| compound | symmetry | case | functional | remark | result | lab value |
|---|---|---|---|---|---|---|
| trigonal Zn2MgO3 | P3m1, no. 156 | neutral native Mg interstitial, +0.75% biaxial strain in the (0001) plane (cubic {111}), 24-atom supercell, referenced to the pure elements | PBE+D3(BJ) | doubtful: it includes the strain energy of another functional's geometry | formation energy 1.59 eV | - |
| orthorhombic HgSO4(100) surface | Pmn21, no. 31 | t_film = 13.1 Å | r²SCAN | - | ionization energy 7.84 eV | - |
| WMo3Se6Te2 | Pm | - | optB88-vdW | doubtful | hole mass (harmonic mean over directions) 0.827 m_e | - |
| Ru2GeSi | P4/mmm | (110) surface, 4.2 Å film | WC | doubtful: it includes the strain energy of another functional's geometry | surface energy 1.83 J/m2 | - |
| orthorhombic HgAg2Sr(001) surface | Cmcm, no. 63 | t_film = 7.5 Å | RPBE | doubtful: it includes the strain energy of another functional's geometry | surface energy 0.70 J/m2 | - |
| orthorhombic Cr3InO4Cl4 | Pmm2, no. 25 | sheet, 2 monolayers | rVV10 | - | net magnetic moment 0.75 μB/atom | - |
| trigonal Sn4CuPd3 | P-3m1, no. 164 | - | GGA-PBEsol | - | density of states within about 0.2 eV of the Fermi level 0.396 states/eV per atom | - |
| tetragonal NiCo5Fe4Ru2 | I4/mmm, no. 139 | - | GGA-PBEsol | - | density 9.779 g/cm³; mean distance to the nearest neighbour 2.472 Å; lattice constant a 3.581 Å; lattice constant c 20.63 Å; mean distance from Ni to its 12 nearest neighbours 2.483 Å; mean distance from Co to its 12 nearest neighbours 2.502 Å | - |
| orthorhombic ordered Sn0.125Si0.375Ge0.5 | Fmm2, no. 42 | - | DFT-LDA | - | energy of mixing from SnGe and SiGe in the Pmma structure 19.23 meV/atom | - |
| trigonal Cd3S2Se(11-20) surface | P3m1, no. 156 | t_film = 4.3 Å | HSE06@PBE | - | electron affinity 3.69 eV | - |
| Lu3GaO6 | R-3 | Cd substituting for Ga (site 2 of 2), 1 in 4 | r²SCAN+rVV10 | - | net spin moment of the cell 1 μB; largest spin moment on one atom 0.101 μB | - |
| tetragonal ordered Sc0.8Al0.2N(110) surface | I4/m, no. 87 | t_film = 14.7 Å | PET-OMAD-S (machine-learned potential) | - | surface energy 2.14 J/m2 | - |
| rock-salt ScN | Fm-3m, no. 225 | - | GGA-PBEsol | - | lattice constant a 4.472 Å | a = 4.496 Å (face-centred cubic) |
| bct In(001) surface | - | t_film = 11.4 Å | GGA-PBE | - | mean distance to the nearest neighbour 3.403 Å; distance between the film's outermost nuclei 9.467 Å | - |
| monoclinic ordered Hf0.5Zr0.5Se2 | C2/m, no. 12 | sheet, 2 monolayers | optB88-vdW | - | computed smallest direct gap 0.331 eV | - |
| monoclinic Au2PdPt12 | C2/m, no. 12 | - | GGA-PBEsol | doubtful | density of states within about 0.4 eV of the Fermi level 1.296 states/eV per atom | - |